Simulation summary

PBE0-D3(BJ) on r2SCAN+rVV10 geometries run on amorphous phase of Ga2O3, reaction Ga-O + HCl → Ga-Cl + H-O of one molecule with one Ga-O bond, at one 1.79 Å bond picked for a low transition state and for a low product, with the attacked Ga bonded to 4 O, and the leaving O to 2 Ga at an angle of 103° to the bond (remark: a learned potential made the glass; the molecule falls apart with no barrier; the attacked bond doesn't fully break) finished: calculated Γ-point band gap of the product supercell = 4.37 eV
r2SCAN + transition-state theory with a kT/h prefactor run on O vacancy near the interface of orthorhombic Hf0.5Zr0.5O2(100) on amorphous Al2O3, 1.3 Å into the amorphous Al2O3 from interface 1, total charge +1, reaction: H in the O vacancy → the vacancy + H on a nearby anion (remark: one path at one site in one model; not checked against measurements) finished: log10 of the ZPE-corrected forward rate constant in s⁻¹ at 125 °C = -16.3, log10 of the ZPE-corrected forward rate constant in s⁻¹ at 400 °C = -4.1